First-principles data

CuAlNBr (space group R3m, no. 160), same cell size and shape as CuAlNCl | GGA-PBEsol | average nearest-neighbor distance 2.039 Å | mean bond length between the Br site and its 3 nearest neighbours 2.590 Å
CoPt2NiSi4 (space group Pm), -3% biaxial strain in the (010) plane, other dimensions held | r²SCAN | average nearest-neighbor distance 2.279 Å | shortest Pt–X distance (X in the first shell) 2.384 Å | distance from platinum to the furthest atom in its first coordination sphere 2.835 Å
cesium telluride (Cs₂Te₃) (space group Cmc2₁, no. 36), [100]–[010] shear strain: +1.5% | r²SCAN | average nearest-neighbor distance 3.222 Å | shortest Cs–X distance (X in the first shell) 3.841 Å | distance from cesium to the furthest atom in its first coordination sphere 4.155 Å
indium aluminum phosphide (In₅AlP₆) (space group Pm, no. 6), (001) plane strained biaxially by +1%, remaining dimensions unchanged | GGA-PBE | average nearest-neighbor distance 2.525 Å | shortest In–X distance (X in the first shell) 2.568 Å | distance from indium to the furthest atom in its first coordination sphere 2.641 Å
tungsten titanium oxide (WTiO₄) (space group Cmmm, no. 65), [010]–[100] shear strain: +1.5% | GGA-PBEsol | average nearest-neighbor distance 1.969 Å | shortest W–X distance (X in the first shell) 1.953 Å | distance from tungsten to the furthest atom in its first coordination sphere 2.014 Å
V3GeSe8, sheet, +1.2% biaxial strain in its plane | GGA-PBE | average nearest-neighbor distance 2.515 Å | vertical distance between the top and bottom atoms 3.027 Å | shortest Se–X distance (X in the first shell) 2.501 Å | distance from selenium to the furthest atom in its first coordination sphere 2.603 Å
cubic barium titanium oxide (space group Pm3̄m, no. 221), [001]–[110] shear strain: +3.6% | GGA-PBE | average nearest-neighbor distance 2.170 Å | shortest Ti–X distance (X in the first shell) 2.011 Å | distance from titanium to the furthest atom in its first coordination sphere 2.011 Å
Bi₂Te₂S (space group R3̄m, no. 166), (0001) plane strained biaxially by +1.6%, remaining dimensions unchanged | PBE+D3(BJ) | average nearest-neighbor distance 3.029 Å | shortest Bi–X distance (X in the first shell) 3.013 Å | distance from bismuth to the furthest atom in its first coordination sphere 3.052 Å
mercuric sulfide (HgS) (space group P6₃mc, no. 186), (0001) plane strained biaxially by +2.25%, remaining dimensions unchanged | GGA-PBEsol | average nearest-neighbor distance 2.588 Å | shortest Hg–X distance (X in the first shell) 2.588 Å | distance from mercury to the furthest atom in its first coordination sphere 2.592 Å
PtIrAl intermetallic (space group P3m1, no. 156), same cell size and shape as PtCuAl | GGA-PBE | average nearest-neighbor distance 2.520 Å | mean bond length between the Ir site and its 12 nearest neighbours 2.765 Å
ordered In₀.₅Ga₀.₅Te, ultrathin sheet | GGA-PBEsol | average nearest-neighbor distance 2.677 Å | vertical distance between the top and bottom atoms 5.288 Å | lattice constant a 4.161 Å | mean bond length between the Te site and its 3 nearest neighbours 2.754 Å
PtNiAl3 (space group P3m1), +1.6% uniaxial strain along [1-100], other dimensions held | GGA-PBE | average nearest-neighbor distance 2.495 Å | shortest Al–X distance (X in the first shell) 2.467 Å | distance from aluminum to the furthest atom in its first coordination sphere 3.118 Å
ordered HgS₀.₅Se₀.₅ (space group P3m1, no. 156), (0001) plane strained biaxially by -3.6%, remaining dimensions unchanged | GGA-PBEsol | average nearest-neighbor distance 2.515 Å | shortest S–X distance (X in the first shell) 2.479 Å | distance from sulfur to the furthest atom in its first coordination sphere 2.512 Å
MoSeTe (space group P3̄m1, no. 164), (0001) plane strained biaxially by +1.5%, remaining dimensions unchanged | rev-vdW-DF2 | average nearest-neighbor distance 2.619 Å | shortest Mo–X distance (X in the first shell) 2.563 Å | distance from molybdenum to the furthest atom in its first coordination sphere 2.730 Å
MoNbCN (space group Pm, no. 6), same cell size and shape as TaNbCN | r²SCAN | average nearest-neighbor distance 2.001 Å | mean bond length between the Mo site and its 4 nearest neighbours 2.064 Å
cadmium(II) iodide (CdI₂) (space group P4₂/nmc, no. 137) | r2SCAN+D3(BJ) (remark: doubtful) | average nearest-neighbor distance 2.807 Å | lattice parameter c 12.77 Å
2H-tungsten telluride | rev-vdW-DF2 | average nearest-neighbor distance 2.737 Å | lattice constant a 3.536 Å | lattice parameter c 14.12 Å | mean bond length between the Te site and its 3 nearest neighbours 2.737 Å
indium aluminum oxide (InAlO₃), ultrathin sheet | GGA-PBEsol | average nearest-neighbor distance 1.965 Å | vertical distance between the top and bottom atoms 4.795 Å | lattice constant a 3.099 Å | mean bond length between the In site and its 4 nearest neighbours 2.026 Å
ordered Sn₀.₅Ge₀.₅Te, ultrathin sheet | GGA-PBEsol | average nearest-neighbor distance 2.795 Å | vertical distance between the top and bottom atoms 3.052 Å | lattice constant a 4.326 Å | b-axis lattice constant 4.423 Å | d_avg (Te site to first-shell neighbours) 2.976 Å
sodium gallium zirconium oxide (NaGaZr₂O₆) (space group P4/mmm, no. 123), same cell size and shape as NaInZr₂O₆ | GGA-PBEsol | average nearest-neighbor distance 2.191 Å | mean bond length between the Ga site and its 12 nearest neighbours 2.739 Å
tin platinum sulfide (SnPtS₄) (space group C2/m, no. 12), same cell size and shape as SnPtSe₄ | PBE+D3(BJ) | average nearest-neighbor distance 2.468 Å | mean bond length between the S site and its 3 nearest neighbours 2.544 Å
RuPd4AlI2, sheet, +3% biaxial strain in its plane | GGA-PBE | average nearest-neighbor distance 2.719 Å | vertical distance between the top and bottom atoms 7.406 Å | shortest Ru–X distance (X in the first shell) 2.680 Å | distance from ruthenium to the furthest atom in its first coordination sphere 2.888 Å
Sc₂SeTe₂ (space group P6̄m2, no. 187), (0001) plane strained biaxially by +2%, remaining dimensions unchanged | GGA-PBE | average nearest-neighbor distance 2.837 Å | shortest Sc–X distance (X in the first shell) 2.569 Å | distance from scandium to the furthest atom in its first coordination sphere 3.081 Å
Zr₂CN (space group P4/mmm, no. 123), uniaxial ε_[100] = +2.25%, ε⊥ = 0 | GGA-PBEsol | average nearest-neighbor distance 2.304 Å | shortest Zr–X distance (X in the first shell) 2.304 Å | distance from zirconium to the furthest atom in its first coordination sphere 2.332 Å